DFT results

wurtzite GaN, beryllium-manganese pair (Be$_{\mathrm{i}}$–Mn$_{\mathrm{Ga}}$), charge +2, spin 2, about Cs symmetry, nucleus: Ga with 4 N at 1.94 to 1.95 Å, 3.18 Å from the atom with the most spin, mean of 2 alike by PBEsol on HSE06 geometries => ⁶⁹Ga quadrupole coupling constant 3.96 MHz, spin density integrated over the atom's Voronoi cell 0.014 electrons
beta-Ga$_2$O$_3$ (space group C2/m, #12), lithium-zinc pair (Li$_{\mathrm{i}}$–Zn$_{\mathrm{Ga}}$), charge +1, spin 1/2, on the Ga site with 4 O at a mean 1.84 Å, about C1 symmetry, nucleus: Ga with 4 O at 1.81 to 1.90 Å, 1.9 Å from the atom with the most spin by r2SCAN on HSE06 geometries => ⁶⁹Ga quadrupole coupling constant 27.2 MHz, spin density integrated over the atom's Voronoi cell -0.004 electrons
ordered Hf$_{0.5}$Zr$_{0.5}$O$_2$ (space group Pc, #7), gallium-fluorine pair (Ga$_{\mathrm{Hf}}$–F$_{\mathrm{O}}$), polar orthorhombic phase, Hf and Zr in alternate (001) planes, charge -1, spin 1/2, on the O site with 2 Hf and 1 Zr at a mean 2.11 Å, about C1 symmetry, nucleus: Ga with 3 O at 1.97 to 2.00 Å, part of the defect and with the most spin by r2SCAN on HSE06 geometries (remark: this charge is never the stable one) => ⁶⁹Ga quadrupole coupling constant 17.9 MHz, spin density integrated over the atom's Voronoi cell 0.494 electrons